DFT results

r²SCAN run on amorphous mixed oxide of indium, gallium and zinc in the atomic proportions 2:1:3, O atom (bonded to 2 Ga and 1 Zn; to 1 In, 2 Ga and 1 Zn without the defect; 3.49 Å from the defect) at an O vacancy (charge +2; the missing O was bonded to 3 In and 1 Ga; nearest metals In at 2.2 Å, In at 2.3 Å, In at 2.5 Å, Ga at 2.6 Å and Ga at 3.1 Å) (remark: such values missed their lab check; a learned potential made the glass) finished: ¹⁷O quadrupole coupling constant (C_Q) = -3.93 MHz, EFG asymmetry parameter η = 0.81
r²SCAN run on amorphous Ga-Zn oxide (Ga:Zn = 5:1), O atom (bonded to 3 Ga; to 4 Ga without the defect; 2.82 Å from the defect) at an O vacancy holding one H (charge -1; as H on metal; the missing O was bonded to 3 Ga and 1 Zn; nearest metals Ga at 1.6 Å, Ga at 1.7 Å, Ga at 2.3 Å, Zn at 2.6 Å and Ga at 3.4 Å) (remark: such values missed their lab check; a learned potential made the glass; metals trap two of the electrons) finished: ¹⁷O quadrupole coupling constant (C_Q) = -3.60 MHz, EFG asymmetry parameter η = 0.71
HSE06 on r2SCAN geometries run on indium gallium oxide (amorphous, 1 In per 2 Ga), O atom (bonded to 1 In and 2 Ga at 1.80 to 2.14 Å), defect-free, quenched sample 7 (remark: such values missed their lab check; a learned potential made the glass) finished: ¹⁷O quadrupole coupling constant (C_Q) = 4.48 MHz
LAK on r2SCAN geometries run on gallium zinc oxide (amorphous, 1 Ga per 5 Zn), O atom (bonded to 1 Ga and 3 Zn; 2.79 Å from the defect) at an O vacancy (charge 0; the missing O was bonded to 4 Zn; nearest metals Zn at 1.5 Å, Zn at 1.7 Å, Zn at 2.4 Å, Zn at 2.9 Å and Zn at 3.0 Å) (remark: such values missed their lab check; a learned potential made the glass; includes a lasting rearrangement of the glass) finished: ¹⁷O quadrupole coupling constant (C_Q) = -1.47 MHz
HSE06 on r2SCAN geometries run on amorphous mixed oxide of indium, gallium and zinc in the atomic proportions 3:1:1, O atom (neighbours Ga at 1.82 Å (which has 4 O), Zn at 2.04 Å (4 O), In at 2.20 Å (6 O), In at 2.64 Å (5 O); 2.39 Å from the defect) at interstitial H (charge -1; as H on metal; nearest metals Zn at 1.9 Å, In at 1.9 Å, In at 2.1 Å, In at 3.1 Å and In at 3.2 Å) (remark: such values missed their lab check; a learned potential made the glass; usually not the lowest form at this charge; includes a lasting rearrangement of the glass; the sign means little, as η is near 1) finished: ¹⁷O quadrupole coupling constant (C_Q) = 2.01 MHz, EFG asymmetry parameter η = 0.87
HSE06 on r2SCAN geometries run on indium zinc oxide (amorphous, 1 In per 2 Zn), O atom (bonded to 2 In and 1 Zn at 1.97 to 2.07 Å), defect-free, quenched sample 3 (remark: such values missed their lab check; a learned potential made the glass) finished: ¹⁷O quadrupole coupling constant (C_Q) = 2.05 MHz
r²SCAN run on amorphous In-Ga-Zn oxide (In:Ga:Zn = 2:1:2), O atom (bonded to 2 In and 2 Zn; 3.53 Å from the defect) at an O vacancy holding one H (charge +1; as H on metal; the missing O was bonded to 2 Ga and 1 Zn; nearest metals Ga at 1.7 Å, Zn at 2.1 Å, Ga at 2.8 Å, Zn at 2.9 Å and In at 3.4 Å) (remark: such values missed their lab check; a learned potential made the glass; includes a lasting rearrangement of the glass) finished: ¹⁷O quadrupole coupling constant (C_Q) = 4.01 MHz, EFG asymmetry parameter η = 0.63
HSE06 on r2SCAN geometries run on indium gallium oxide (amorphous, 3 In per 1 Ga), O atom (bonded to 2 In and 1 Ga at 1.83 to 2.17 Å), defect-free, quenched sample 6 (remark: such values missed their lab check; a learned potential made the glass) finished: ¹⁷O quadrupole coupling constant (C_Q) = 5.20 MHz
r²SCAN run on gallium zinc oxide (amorphous, 1 Ga per 1 Zn), O atom (bonded to 2 Ga and 1 Zn; 3.16 Å from the defect) at interstitial H (charge -1; as a hydroxyl; nearest metals Ga at 2.5 Å, Ga at 2.6 Å, Zn at 2.6 Å, Zn at 2.9 Å and Zn at 3.4 Å) (remark: such values missed their lab check; a learned potential made the glass; metals trap two of the electrons; includes a lasting rearrangement of the glass) finished: ¹⁷O quadrupole coupling constant (C_Q) = 4.22 MHz, EFG asymmetry parameter η = 0.86
LAK on r2SCAN geometries run on amorphous In-Ga oxide (In:Ga = 1:5), O atom (bonded to 3 Ga; 2.96 Å from the defect) at an O vacancy holding one H (charge -1; as H on metal; the missing O was bonded to 1 In and 2 Ga; nearest metals Ga at 1.7 Å, In at 1.9 Å, Ga at 2.1 Å, Ga at 3.1 Å and Ga at 3.6 Å) (remark: such values missed their lab check; a learned potential made the glass; metals trap two of the electrons, and in HSE06 such forms are almost never as stable as charge +1) finished: ¹⁷O quadrupole coupling constant (C_Q) = 4.52 MHz
LAK on r2SCAN geometries run on indium gallium oxide (amorphous, 2 In per 1 Ga), O atom (neighbours In at 2.16 Å (which has 5 O), In at 2.18 Å (4 O), In at 2.27 Å (5 O), In at 2.30 Å (6 O); 2.48 Å from the defect) at an O vacancy holding one H (charge +1; as H on metal; the missing O was bonded to 2 In and 1 Ga; nearest metals In at 1.9 Å, Ga at 2.0 Å, In at 2.5 Å, In at 3.4 Å and In at 3.4 Å) (remark: such values missed their lab check; a learned potential made the glass) finished: ¹⁷O quadrupole coupling constant (C_Q) = -1.84 MHz, EFG asymmetry parameter η = 0.56
HSE06 on r2SCAN geometries run on indium gallium oxide (amorphous, 1 In per 1 Ga), O atom (bonded to 1 In and 2 Ga; 3.54 Å from the defect) at an O vacancy holding one H (charge -1; as H on metal; the missing O was bonded to 1 In and 3 Ga; nearest metals In at 1.5 Å, Ga at 1.7 Å, Ga at 2.1 Å, Ga at 2.7 Å and Ga at 3.0 Å) (remark: such values missed their lab check; a learned potential made the glass; metals trap two of the electrons, and in HSE06 such forms are almost never as stable as charge +1; includes a lasting rearrangement of the glass) finished: ¹⁷O quadrupole coupling constant (C_Q) = 4.37 MHz
LAK on r2SCAN geometries run on amorphous mixed oxide of indium, gallium and zinc in the atomic proportions 1:1:4, O atom (bonded to 1 In and 2 Zn; 3.33 Å from the defect) at an O vacancy (charge 0; the missing O was bonded to 1 In and 2 Zn; nearest metals Zn at 1.6 Å, Zn at 1.7 Å, In at 1.8 Å, Zn at 2.8 Å and In at 3.0 Å) (remark: such values missed their lab check; a learned potential made the glass; the sign means little, as η is near 1) finished: ¹⁷O quadrupole coupling constant (C_Q) = 3.08 MHz
LAK on r2SCAN geometries run on amorphous mixed oxide of indium, gallium and zinc in the atomic proportions 1:3:6, O atom (bonded to 2 Ga and 1 Zn; to 2 Ga and 2 Zn without the defect; 3.04 Å from the defect) at interstitial H (charge +1; as a hydroxyl; nearest metals Ga at 2.2 Å, Zn at 2.3 Å, Zn at 2.3 Å, Zn at 2.7 Å and Zn at 2.8 Å) (remark: such values missed their lab check; a learned potential made the glass; includes a lasting rearrangement of the glass) finished: ¹⁷O quadrupole coupling constant (C_Q) = 3.96 MHz
HSE06 on r2SCAN geometries run on indium zinc oxide (amorphous, 2 In per 1 Zn), O atom (bonded to 3 In; 2.98 Å from the defect) at an O vacancy (charge +2; the missing O was bonded to 3 In; nearest metals In at 2.3 Å, In at 2.3 Å, In at 2.4 Å, Zn at 3.1 Å and In at 3.6 Å) (remark: such values missed their lab check; a learned potential made the glass) finished: ¹⁷O quadrupole coupling constant (C_Q) = 6.11 MHz
LAK on r2SCAN geometries run on amorphous mixed oxide of indium, gallium and zinc in the atomic proportions 1:4:1, O atom (bonded to 3 Ga; to 4 Ga without the defect; 3.66 Å from the defect) at an O vacancy holding two H (charge +2; as one H on metal and a hydroxyl; the missing O was bonded to 1 In, 1 Ga and 1 Zn; nearest metals Ga at 2.0 Å, In at 2.2 Å, Zn at 2.2 Å, Ga at 3.2 Å and Ga at 3.8 Å) (remark: such values missed their lab check; a learned potential made the glass) finished: ¹⁷O quadrupole coupling constant (C_Q) = 5.25 MHz
LAK on r2SCAN geometries run on amorphous mixed oxide of indium, gallium and zinc in the atomic proportions 2:3:1, O atom (bonded to 1 In, 1 Ga and 1 Zn; 3.62 Å from the defect) at an O vacancy holding one H (charge -1; as H on metal; the missing O was bonded to 1 In, 2 Ga and 1 Zn; nearest metals Zn at 1.6 Å, Ga at 2.0 Å, Ga at 2.1 Å, In at 2.5 Å and Ga at 2.9 Å) (remark: such values missed their lab check; a learned potential made the glass; it may ionize in a larger cell; metals trap two of the electrons, and in HSE06 such forms are almost never as stable as charge +1) finished: ¹⁷O quadrupole coupling constant (C_Q) = 3.69 MHz
HSE06 on r2SCAN geometries run on indium zinc oxide (amorphous, 1 In per 1 Zn), O atom (bonded to 4 In; 2.76 Å from the defect) at an O vacancy holding two H (charge +2; as one H on metal and a hydroxyl; the missing O was bonded to 3 In and 1 Zn; nearest metals Zn at 1.8 Å, In at 2.2 Å, In at 2.3 Å, In at 2.8 Å and In at 3.0 Å) (remark: such values missed their lab check; a learned potential made the glass) finished: ¹⁷O quadrupole coupling constant (C_Q) = -2.25 MHz
LAK on r2SCAN geometries run on amorphous Ga-Zn oxide (Ga:Zn = 2:1), O atom (bonded to 2 Ga and 1 Zn; 3.51 Å from the defect) at interstitial H (charge -1; as a hydroxyl; nearest metals Ga at 2.5 Å, Ga at 2.5 Å, Ga at 2.6 Å, Ga at 3.0 Å and Ga at 3.1 Å) (remark: such values missed their lab check; a learned potential made the glass; metals trap two of the electrons; includes a lasting rearrangement of the glass) finished: ¹⁷O quadrupole coupling constant (C_Q) = 5.62 MHz
HSE06 on r2SCAN geometries run on amorphous mixed oxide of indium, gallium and zinc in the atomic proportions 3:2:1, O atom (bonded to 1 In and 2 Ga at 1.80 to 2.17 Å), defect-free, quenched sample 7 (remark: such values missed their lab check; a learned potential made the glass) finished: ¹⁷O quadrupole coupling constant (C_Q) = 4.45 MHz
HSE06 on r2SCAN geometries run on indium zinc oxide (amorphous, 5 In per 1 Zn), O atom (bonded to 4 In at 2.09 to 2.39 Å) (the lower in coupling of 2 such), defect-free, quenched sample 3 (remark: such values missed their lab check; a learned potential made the glass) finished: ¹⁷O quadrupole coupling constant (C_Q) = -2.16 MHz
r²SCAN run on indium zinc oxide (amorphous, 1 In per 5 Zn), O atom (bonded to 4 Zn; 2.50 Å from the defect) at interstitial H (charge +1; as a hydroxyl; nearest metals Zn at 2.2 Å, Zn at 2.4 Å, Zn at 2.4 Å, Zn at 2.7 Å and In at 2.7 Å) (remark: such values missed their lab check; a learned potential made the glass; includes a lasting rearrangement of the glass) finished: ¹⁷O quadrupole coupling constant (C_Q) = 2.59 MHz, EFG asymmetry parameter η = 0.73
r²SCAN run on amorphous In-Ga-Zn oxide (In:Ga:Zn = 10:1:1), O atom (bonded to 4 In; 2.92 Å from the defect) at an O vacancy with one H 3.3 Å away (charge -1; as H on metal; the missing O was bonded to 2 Ga and 1 Zn; the metals nearest to the vacant site are Ga at 1.6 Å, In at 2.0 Å, Ga at 2.2 Å, Zn at 3.3 Å and In at 3.7 Å) (remark: such values missed their lab check; a learned potential made the glass; it may ionize in a larger cell; metals trap two of the electrons, and in HSE06 such forms are almost never as stable as charge +1; includes a lasting rearrangement of the glass; the sign means little, as η is near 1) finished: ¹⁷O quadrupole coupling constant (C_Q) = -1.98 MHz, EFG asymmetry parameter η = 0.99
HSE06 on r2SCAN geometries run on amorphous Ga-Zn oxide (Ga:Zn = 1:2), O atom (bonded to 3 Ga; 2.93 Å from the defect) at an O vacancy holding one H (charge +1; as H on metal; the missing O was bonded to 2 Ga and 1 Zn; nearest metals Zn at 1.9 Å, Ga at 2.0 Å, Ga at 2.4 Å, Zn at 3.2 Å and Ga at 3.3 Å) (remark: such values missed their lab check; a learned potential made the glass) finished: ¹⁷O quadrupole coupling constant (C_Q) = 5.01 MHz